{"compound": "Fe₂CoNi(110)", "space_group": "P4/mmm, tetragonal", "system": "6.1 Å thick", "method": "EAM (force field)", "surface energy per unit area [J m-2]": 1.67}
{"compound": "Zr3Ti2VC6", "space_group": "C2/m", "system": "(010) surface, 4.8 Å film", "method": "DFT-PBE", "surface energy per unit area [J m-2]": 3.23}
{"compound": "β-Ge3N4", "space_group": "P63/m", "system": "(0001) surface, 4.7 Å film", "method": "SevenNet-l3i5 (machine-learned potential)", "surface energy per unit area [J m-2]": 2.04}
{"compound": "TiN(001)", "system": "6.4 Å thick", "method": "DFT-PBEsol", "remark": "doubtful: it includes the strain energy of another functional's geometry", "surface energy per unit area [J m-2]": 1.54}
{"compound": "Ag₃In₂BiO₆(010)", "space_group": "C2/m, monoclinic", "system": "5.1 Å thick", "method": "DFT-PBEsol", "surface energy per unit area [J m-2]": 0.88}
{"compound": "MgCdSSe(112̄0)", "space_group": "P3m1, trigonal", "system": "16.7 Å thick", "method": "WC", "remark": "doubtful: it includes the strain energy of another functional's geometry", "surface energy per unit area [J m-2]": 0.41}
{"compound": "Mg₄SSe₃(112̄0)", "space_group": "P6̄m2, hexagonal", "system": "4.5 Å thick", "method": "PET-OMat-S (machine-learned potential)", "surface energy per unit area [J m-2]": 0.38}
{"compound": "MnCo(112̄0)", "space_group": "P6̄m2, hexagonal", "system": "7.3 Å thick", "method": "DFT-PBEsol", "remark": "doubtful", "surface energy per unit area [J m-2]": 3.29}
{"compound": "B2 FeAl(110)", "system": "16.3 Å thick", "method": "MEAM (force field)", "surface energy per unit area [J m-2]": 1.67}
{"compound": "Cd₂ZnS₂Se(010)", "space_group": "Imm2, orthorhombic", "system": "6.1 Å thick", "method": "PBEsol+D3(BJ)", "remark": "doubtful: it includes the strain energy of another functional's geometry", "surface energy per unit area [J m-2]": 0.79}
{"compound": "CoAs(010)", "space_group": "Pnma, orthorhombic", "system": "3.4 Å thick", "method": "DFT-PBEsol", "surface energy per unit area [J m-2]": 0.89}
{"compound": "ZrGeTe(100)", "space_group": "P4/nmm, tetragonal", "system": "9.6 Å thick", "method": "MACE-MPA-0 (machine-learned potential)", "surface energy per unit area [J m-2]": 1.06}
{"compound": "TiO₂-II(100)", "space_group": "Pbcn, orthorhombic", "system": "6.8 Å thick", "method": "DFT-PBE", "surface energy per unit area [J m-2]": 1.10, "observed": "TiO2 (rutile, P42/mnm): mean surface energy = 2.2 J/m² (surface enthalpy)"}
{"compound": "Zn₂SSe(112̄0)", "space_group": "P3m1, trigonal", "system": "7.8 Å thick", "method": "PBE+D4", "remark": "doubtful: it includes the strain energy of another functional's geometry", "surface energy per unit area [J m-2]": 0.51}
{"compound": "WMoSi₄(010)", "space_group": "Cmmm, orthorhombic", "system": "11.7 Å thick", "method": "DFT-r2SCAN", "surface energy per unit area [J m-2]": 2.56}
{"compound": "orthorhombic MoGe₂(001)", "system": "8.5 Å thick", "method": "PET-MAD-S 1.6 (machine-learned potential)", "surface energy per unit area [J m-2]": 2.52}
{"compound": "VW₃Si₈(010)", "space_group": "Immm, orthorhombic", "system": "7.9 Å thick", "method": "r2SCAN+rVV10", "remark": "doubtful: it includes the strain energy of another functional's geometry", "surface energy per unit area [J m-2]": 2.78}
{"compound": "delafossite CuInO₂(101̄0)", "system": "3.8 Å thick", "method": "PBE+U", "surface energy per unit area [J m-2]": 1.11}
{"compound": "NiAl", "space_group": "P6/mmm", "system": "(10-11) surface, 4.8 Å film", "method": "DFT (LDA)", "surface energy per unit area [J m-2]": 2.57}
{"compound": "NaInS₂(112̄0)", "space_group": "R3̄m, rhombohedral", "system": "3.8 Å thick", "method": "DFT-PBEsol", "surface energy per unit area [J m-2]": 0.34}
{"compound": "β-TaNO(001)", "space_group": "P2₁/c, monoclinic", "system": "5.2 Å thick", "method": "TPSS", "remark": "doubtful: it includes the strain energy of another functional's geometry", "surface energy per unit area [J m-2]": 1.55}
{"compound": "body-centered cubic Ta(110)", "system": "9.3 Å thick", "method": "MACE-MPA-0 (machine-learned potential)", "surface energy per unit area [J m-2]": 2.19, "observed": "Ta (Im-3m): mean surface energy = 2.5 J/m² (solid at melting point)"}
{"compound": "L12 MnPt₃(111)", "space_group": "Pm3̄m, cubic", "system": "8.9 Å thick", "method": "PW91", "remark": "doubtful: it includes the strain energy of another functional's geometry", "surface energy per unit area [J m-2]": 1.74}
{"compound": "SrAg₂(110)", "space_group": "Imma, orthorhombic", "system": "8.2 Å thick", "method": "PET-OMat-S (machine-learned potential)", "surface energy per unit area [J m-2]": 0.62}
{"compound": "IrRhAl₂(110)", "space_group": "P4/mmm, tetragonal", "system": "8.4 Å thick", "method": "DFT (LDA)", "remark": "doubtful: it includes the strain energy of another functional's geometry", "surface energy per unit area [J m-2]": 2.26}
{"compound": "Al(111)", "system": "16.3 Å thick", "method": "DFT-PBEsol", "surface energy per unit area [J m-2]": 1.02, "observed": "Al (fcc, Fm-3m): mean surface energy = 1.1 J/m²"}
{"compound": "GaAl₂SbAs₂(100)", "space_group": "I4̄m2, tetragonal", "system": "4.2 Å thick", "method": "PET-OMat-S (machine-learned potential)", "surface energy per unit area [J m-2]": 0.48}
{"compound": "TaVC", "space_group": "P3m1", "system": "(11-20) surface, 6.1 Å film", "method": "DFT-PBEsol", "remark": "doubtful: it includes the strain energy of another functional's geometry", "surface energy per unit area [J m-2]": 3.74}
{"compound": "RbSO₂F(001)", "space_group": "P2₁/m, monoclinic", "system": "6.8 Å thick", "method": "PET-OMat-S (machine-learned potential)", "surface energy per unit area [J m-2]": 0.06}
{"compound": "MnRh(110)", "space_group": "Pm3̄m, cubic", "system": "8.5 Å thick", "method": "PW91", "remark": "doubtful: it includes the strain energy of another functional's geometry", "surface energy per unit area [J m-2]": 2.10}
{"compound": "In₃Ga₂PAs₄(100)", "space_group": "Imm2, orthorhombic", "system": "6.3 Å thick", "method": "DFT-PBE", "surface energy per unit area [J m-2]": 0.53}
{"compound": "wurtzite GaAs(112̄0)", "system": "4.1 Å thick", "method": "PBE+D3(BJ)", "remark": "doubtful: it includes the strain energy of another functional's geometry", "surface energy per unit area [J m-2]": 0.65, "observed": "GaAs (F-43m): surface energy = 0.76 J/m² ((110) face, fracture surface energy)"}